Calculated properties

At the HSE06 level, Zr(Ga) in β-Ga2O3 [C2/m] (octahedral Ga site, charge +1) shows an on-site force constant of Zr (softest direction) of 19.3 eV/Å², an on-site force constant of Zr (intermediate direction) of 25.1 eV/Å² and an on-site force constant of Zr (stiffest direction) of 29.3 eV/Å².

At the PBEsol level, Zr on Si's site in 3C-SiC [F-43m] (neutral) (remark: from a small supercell, whose images affect the defect strongly) shows an on-site force constant of Zr (in any direction) of 25.1 eV/Å².

At the HSE06 level, Zr(Zn) in ZnO (charge +2) shows an on-site force constant of Zr (softest direction) of 25.6 eV/Å², an on-site force constant of Zr (intermediate direction) of 31.8 eV/Å² and an on-site force constant of Zr (stiffest direction) of 31.8 eV/Å².

According to PBEsol, Zr(Mg) in MgO (charge +2) has an on-site force constant of Zr (in any direction) of 26.7 eV/Å².